DFT results

Task: estimate the r2SCAN+SOC result for a (110)-oriented film of GaPt (ca. 10 Å thick).
Answer: workfunction 4.79 eV

Task: estimate the MACE-MPA-0 (machine-learned potential) result for the (110) surface of ZnTe (zinc telluride) (8.7 Å thin film).
Answer: specific surface energy 0.20 J/m2
Experimentally, it has a surface energy of 0.56 J/m² ((110) face, fracture energy, fracture experiments).

Task: estimate the r2SCAN meta-GGA result for AlGaS3 [Cc].
Answer: hole effective mass (harmonic mean over directions) 1.422 m0

Q: What does GGA-PBEsol give for AlInPSb [R3m]?
A: The volume is 27.2 Å^3/atom.